Calculated properties

InGaZnO4 in the amorphous state, In atom (bonded to 6 O at 2.06 to 2.33 Å), defect-free, quenched sample 8 by LAK on r2SCAN geometries (remark: such values missed their lab check, which had only other elements; a learned potential made the glass) -> quadrupole coupling C_Q of ¹¹⁵In -241 MHz
amorphous In-Ga mixed oxide with a molar In-to-Ga ratio of 1:1, In atom (bonded to 5 O and 1 H; to 6 O without the defect; 2.21 Å from the defect) at an O vacancy holding two H (charge 0; as two H on metals; the missing O was bonded to 2 In and 1 Ga; nearest metals Ga at 1.9 Å, In at 2.1 Å, In at 2.2 Å, Ga at 3.6 Å and In at 3.7 Å) by LAK on r2SCAN geometries (remark: such values missed their lab check, which had only other elements; a learned potential made the glass) -> quadrupole coupling C_Q of ¹¹⁵In 116 MHz
In2O3 in the amorphous state, In atom (bonded to 5 O at 2.08 to 2.24 Å), defect-free, quenched sample 4 by LAK on r2SCAN geometries (remark: such values missed their lab check, which had only other elements; a learned potential made the glass; the sign means little, as η is near 1) -> quadrupole coupling C_Q of ¹¹⁵In 112 MHz
amorphous In-Ga mixed oxide with a molar In-to-Ga ratio of 3:1, In atom (bonded to 5 O at 2.07 to 2.13 Å), defect-free, quenched sample 1 by r2SCAN with semicore states (remark: such values missed their lab check, which had only other elements; a learned potential made the glass) -> quadrupole coupling C_Q of ¹¹⁵In -79 MHz
amorphous 4:1:1 indium-gallium-zinc oxide, In atom (bonded to 5 O; 2.52 Å from the defect) at interstitial H (charge -1; as a hydroxyl; nearest metals Zn at 2.3 Å, Ga at 2.5 Å, In at 2.5 Å, Zn at 2.7 Å and Ga at 2.8 Å) by HSE06 on r2SCAN geometries (remark: such values missed their lab check, which had only other elements; a learned potential made the glass; it may ionize in a larger cell; metals trap two of the electrons, and in HSE06 such forms are almost never as stable as charge +1) -> quadrupole coupling C_Q of ¹¹⁵In -199 MHz
amorphous 2:1:1 indium-gallium-zinc oxide, In atom (bonded to 6 O; 2.22 Å from the defect) at an O vacancy (charge +2; the missing O was bonded to 3 In and 1 Zn; nearest metals In at 2.2 Å, In at 2.2 Å, In at 2.4 Å, Zn at 2.9 Å and In at 3.6 Å) by HSE06 on r2SCAN geometries (remark: such values missed their lab check, which had only other elements; a learned potential made the glass; includes a lasting rearrangement of the glass) -> quadrupole coupling C_Q of ¹¹⁵In -159 MHz
amorphous 5:1:3 indium-gallium-zinc oxide, In atom (bonded to 5 O at 2.09 to 2.18 Å), defect-free, quenched sample 1 by LAK on r2SCAN geometries (remark: such values missed their lab check, which had only other elements; a learned potential made the glass) -> quadrupole coupling C_Q of ¹¹⁵In 284 MHz
amorphous In-Zn mixed oxide with a molar In-to-Zn ratio of 5:1, In atom (bonded to 5 O; 3.98 Å from the defect) at an O vacancy (charge 0; the missing O was bonded to 3 In; nearest metals In at 1.9 Å, In at 2.5 Å, In at 2.5 Å, In at 3.1 Å and In at 3.3 Å) by HSE06 on r2SCAN geometries (remark: such values missed their lab check, which had only other elements; a learned potential made the glass; it may ionize in a larger cell) -> quadrupole coupling C_Q of ¹¹⁵In 123 MHz